{"formula": "one adsorbed Mg atom on an W(110) substrate", "case": "non-reacted adsorption configuration", "xc": "PBEsol", "remark": "the same calculation in r2SCAN+rVV10 missed its lab check", "binding energy against the free atom (positive if bound) [eV]": 2.27}
{"formula": "the gas-phase dissociative electron attachment e⁻ + Hf(NMe2)2(OiPr) → Hf(NMe2)2 + OiPr⁻", "xc": "B2GP-PLYP-D3(BJ)//ωB97X-D3(BJ)", "remark": "not checked against measurements", "thermochemical threshold energy at 0 K [eV]": 3.34}
{"formula": "second transition state in the aqueous cleavage of the Si-H bond of SiH2(GeH3)-H (a cluster model of SiGe) by OH⁻", "case": "3 further explicit waters, etchant at 1 mol/L, associative path; at this point: Si-H breaks", "xc": "ωB97M-V/SMD//B3LYP-D4", "Si-H Wiberg bond order (bond to the leaving group)": 0.18, "intrinsic atomic orbital charge on the central Si [e]": 0.83, "intrinsic atomic orbital charge on the leaving H [e]": -0.47}
{"formula": "2-atom rhodium cluster supported on bare β-Si3N4(0001)", "case": "lowest-lying isomer found, unreacted with the support", "xc": "rev-vdW-DF2", "remark": "the same calculation in r2SCAN+rVV10 missed its lab check; the surface is metastable, as it has a lower form", "binding energy per atom against isolated adatoms (positive if bound) [eV]": 0.18, "energy to detach one atom as an isolated adatom [eV]": 0.36, "energy per atom relative to the bulk metal [eV]": 0.60, "binding energy per atom against free atoms (positive if bound) [eV]": 5.51}
{"formula": "two-atom system of uncharged Ba and Ir in free space", "case": "zero of energy at infinitely separated atoms, lowest electronic state obtained", "xc": "scalar-relativistic ωB97M-V", "remark": "not checked against measurements", "interaction energy (0.4 Å apart) [eV]": 8978.4, "interaction energy (0.45 Å apart) [eV]": 6259.8, "interaction energy (0.5 Å apart) [eV]": 4518.4, "interaction energy (0.6 Å apart) [eV]": 2504.3, "interaction energy (0.7 Å apart) [eV]": 1440.2, "interaction energy (0.8 Å apart) [eV]": 861.8}
{"formula": "ferroelectric NbLiO3", "sg": "#161", "case": "Si_Li", "xc": "HSE06", "remark": "the host's gap is unsure", "transition level above valence band (+3/+1) [eV]": 4.45, "transition level below conduction band (+3/+1) [eV]": 0.78}
{"formula": "alpha-quartz SiO2", "sg": "#154", "case": "nearest-neighbor Ga_Si–C_Si pair, charge 0, spin 1/2, about C1 symmetry, nucleus: Si with 4 O at 1.60 to 1.66 Å, 1.66 Å from the atom with the most spin", "xc": "HSE06", "net spin on the atom (in its Voronoi cell) [electrons]": -0.002, "net s spin on the atom (in its PAW sphere) [electrons]": -0.005, "net p spin on the atom (in its PAW sphere) [electrons]": -0.009, "net d spin on the atom (in its PAW sphere) [electrons]": 0.004}
{"formula": "near-interface V_O at the 4H-SiC(11-20)/SiO2 interface", "case": "a-SiO2 side, 2.0 Å from interface 1, site with 2 Si nearest neighbors", "xc": "HSE06", "remark": "one site in one model; one charge is only metastable; the carrier is trapped on other atoms nearby; this method missed its lab check; includes rebonding", "vertical level above valence band of 4H-SiC (charge -1 to 0) [eV]": 0.60, "relaxation energy after the vertical transition (charge -1 to 0) [eV]": 2.73, "mass-weighted displacement ΔQ between the charge states (0/-1) [amu^½ Å]": 7.6}
{"formula": "CH3C(CH2)CH3 adsorbed on Mo/Si-terminated tetragonal MoSi2(110)", "xc": "optB88-vdW//rev-vdW-DF2", "remark": "the same calculation in rev-vdW-DF2 missed its lab check", "adsorption energy (negative if bound) [eV]": -1.09, "formation energy (against CH4(g) and H2(g)) [eV]": 2.18}
{"formula": "isolated slab with 4 metal-atom layers built from bulk non-polar Pbcn ZrO2 in the (001) orientation", "case": "Miller indices referred to a 5.0 × 5.6 × 5.2 Å cell, clean surface", "xc": "r2SCAN+rVV10", "remark": "not checked against measurements; the Pbcn crystal isn't quite a minimum; the film left that phase as it relaxed, and what it became depends on the search", "excess stress per face along the cell's 5.03 Å edge (positive if tensile) [N/m]": -0.44, "excess stress per face perpendicular to the cell's 5.03 Å edge (positive if tensile) [N/m]": 4.75, "magnitude of the shear excess stress per face along the cell's 5.03 Å edge [N/m]": 4.33}
{"formula": "bare TiN(100)", "case": "reaction Ru(dmbd)(CO)3 → Ru(dmbd)(CO)2* + CO* (Ru(dmbd)(CO)3 = tricarbonyl(2,3-dimethylbutadiene)ruthenium) at a full inhibitor layer of ethanol (bound by EtOH → C2H5O* + ½ H2; 6.7 per nm²), less one molecule per cell,, 1.78 nm² cell", "xc": "r2SCAN+rVV10", "remark": "not checked against measurements", "transition-state energy (relative to the separated reactants) [eV]": 1.17, "shift of the transition-state energy by the inhibitor (inhibited less uninhibited surface, each at its best site) [eV]": 2.16, "reaction energy (from the separated reactants to the adsorbed products) [eV]": 0.27}
{"formula": "wurtzite Al0.75Sc0.25N with B on 8.33% of the cation sites", "case": "stress-free, one quasi-random Al32Sc12B4N48 cell", "xc": "r2SCAN+rVV10", "density [g/cm³]": 3.322, "effective polar phonon frequency (perpendicular to c) [cm-1]": 605, "effective polar phonon frequency (along c) [cm-1]": 534}
{"formula": "vacuum-separated Hf0.5Zr0.5O2 (100) slab containing 6 cation layers and constructed from the monoclinic structure (space group P21/c)", "case": "alternate-plane Hf/Zr ordering, N-for-O substitution at 1 × (2 for 3) per 27 Å² of each face", "xc": "r2SCAN+rVV10", "remark": "not checked against measurements", "surface energy (mean of both faces, relative to the crystal and free NH3 and H2O at 0 K) [J/m²]": 5.05, "energy relative to the bulk monoclinic (P21/c) phase and free NH3 and H2O at 0 K [meV per cation]": 1443.1, "energy change from the bare film (per 3 O replaced by 2 N, taking up NH3 and giving off H2O, negative if favorable) [eV]": 5.124, "magnitude of the difference between its faces' vacuum levels [eV]": 0.01, "change in ionisation energy from the bare film (from the bulk band edge, mean of both faces) [eV]": -1.88}
{"formula": "InGaZnO4 quenched into the amorphous state at 270 K ps⁻¹", "case": "O atom (bonded to 3 In; 2.74 Å from the defect) at an O vacancy holding two H (charge 0; as two H on metals; the missing O was bonded to 2 In, 1 Ga and 1 Zn; nearest metals Ga at 1.8 Å, In at 2.2 Å, In at 2.3 Å, Zn at 2.3 Å and In at 3.6 Å)", "xc": "r²SCAN", "remark": "not checked against measurements; a learned potential made the glass; with the core hole its sign may differ", "initial-state O 1s binding-energy shift (relative to its element's mean in the defect-free film) [eV]": -0.11, "initial-state O 1s binding-energy shift (relative to the same atom without the defect) [eV]": 0.29}
{"formula": "Heusler AlZrNi2", "xc": "RPBE + Boltzmann transport with electron-phonon scattering", "remark": "the same calculation in r2SCAN missed its lab check on Hall coefficients for a constant mean free path; the lattice has imaginary phonons at 295 K in one or more functionals; may not be converged", "ordinary weak-field Hall coefficient at 295 K (negative if electron-like) [×10⁻¹⁰ m³/C]": 0.037}
{"formula": "interstitial H in amorphous In-Ga-Zn oxide (In:Ga:Zn = 5:1:3)", "case": "charge -1, with H bonded to Zn at 1.63 Å, In at 2.00 Å, and 2.54 Å from the nearest O", "xc": "r²SCAN", "remark": "a learned potential made the glass; this method's wavenumbers just missed their lab check", "highest harmonic wavenumber of H [cm-1]": 1511, "Bader charge of H [e]": -0.44}
{"formula": "cubic CoSi2", "sg": "#225", "case": "Zn_i", "xc": "LAK + defect scattering theory", "remark": "not checked against measurements; may not be converged with the cell's size", "residual resistivity in the dilute limit [μΩ cm per at.%]": 5.58}
{"formula": "amorphous In-Ga-Zn oxide (In:Ga:Zn = 1:1:2)", "case": "O vacancy (charge +1; the missing O was bonded to 2 In and 2 Zn; nearest metals Zn at 1.9 Å, In at 2.0 Å, In at 2.5 Å, Zn at 3.0 Å and Ga at 3.4 Å)", "xc": "HSE06 on r2SCAN geometries", "remark": "not checked against measurements; a learned potential made the glass; this form is never the stable one in HSE06", "standard deviation of the whole ESR pattern from In, Ga and H hyperfine splittings [mT]": 337.0, "standard deviation of the whole ESR pattern from In, Ga and H hyperfine splittings (without the nucleus that adds most) [mT]": 18.6, "participation ratio of the spin (as a share of a cell of about 160 atoms)": 0.042}
{"formula": "hexagonal GaN", "sg": "#186", "case": "substitutional Ti on the Ga site at a pure-screw threading dislocation (b = c), [0001] Burgers vector, [0001] line, energetically preferred core among those found, defect–defect distance along the line 10.4 Å", "xc": "HSE06 on r2SCAN geometries", "remark": "not checked against measurements", "most stable charge state (at the core, Fermi level at mid-gap) [e]": 1, "most stable charge state (in the bulk, Fermi level at mid-gap) [e]": 1, "transition level above the bulk valence band (+1/0, at the core) [eV]": 2.79, "transition level above the bulk valence band (0/-1, at the core) [eV]": 2.88, "transition level above the bulk valence band (+1/0, in the bulk) [eV]": 2.94}
{"formula": "As in place of one Si atom in the top plane of the Si/Ti-terminated TiSi(210) surface", "case": "axes b < c < a", "xc": "BEEF-vdW on rescaled rev-vdW-DF2 geometries", "remark": "the same calculation in rev-vdW-DF2 missed its lab check on pure metals", "substitution energy (As taken from gaseous AsH3 minus 3/2 H2, Si returned to solid Si) [eV]": -1.66, "segregation energy (from the like site 5.0 Å deep, negative if this site is favored) [eV]": -1.35}
{"formula": "tetragonal Mo2N", "sg": "#141", "case": "interstitial ruthenium (Ru_i) diffusion", "xc": "PBEsol on r2SCAN geometries", "remark": "not checked against measurements; the host's order may not be its lowest; the perfect host can distort, which makes this less sure; a lower, rearranged form of the interstitial may be missing; a lower, disordered structure isn't counted", "migration barrier (in all three dimensions) [eV]": 1.42, "solution energy at the highest saddle (against bulk Ru) [eV]": 6.59}
{"formula": "In-Ga-Zn oxide (amorphous, 3:1:2 metal atomic ratio)", "case": "O atom (bonded to 2 Ga and 1 Zn; 2.32 Å from the defect) at interstitial H (charge -1; as a hydroxyl; nearest metals In at 2.7 Å, In at 2.8 Å, In at 2.8 Å, Ga at 2.9 Å and Zn at 3.3 Å)", "xc": "r²SCAN", "remark": "such values missed their lab check; a learned potential made the glass; it may ionize in a larger cell; metals trap two of the electrons, and in HSE06 such forms are almost never as stable as charge +1", "quadrupole coupling C_Q of ¹⁷O [MHz]": 4.63, "field-gradient asymmetry η": 0.65}
{"formula": "Ru(0001), with a quarter layer of O in hcp hollows (2×2)", "case": "B atom (in BH2; bonded to 2 H, and to O and 3 Ru of the surface) of reacted BH3 (split into BH2 (on O and Ru) and H (on Ru)), coverage 0.99 per nm²", "xc": "r2SCAN ΔSCF on r2SCAN+rVV10 geometries", "remark": "not checked against measurements; other products may be lower", "core-level B 1s binding-energy shift (relative to B bonded to 3 H in gaseous BH3, after adding the adsorbate-free surface's work function) [eV]": -2.97, "initial-state part of the B 1s shift (relative to B bonded to 3 H in gaseous BH3, after adding the adsorbate-free surface's work function) [eV]": 1.61, "final-state (screening) part of the B 1s shift (relative to B bonded to 3 H in gaseous BH3, after adding the adsorbate-free surface's work function) [eV]": -4.58}
{"formula": "monoclinic HfO2(010) between TiN(001) electrodes", "case": "O atom (bonded to 4 Hf at 2.13 to 2.46 Å and 1 Ti at 2.30 Å; 2.2 Å into the monoclinic HfO2(010) from the electrode's outer plane) in a stack", "xc": "LAK ΔSCF on r2SCAN geometries", "remark": "atoms' shifts narrowly missed their lab check; one small model of the interface; the stack has a lower, rebuilt form; the oxide's binding energies are probably too high", "core-level O 1s binding energy (from the Fermi level, calibrated to one measured line) [eV]": 531.96}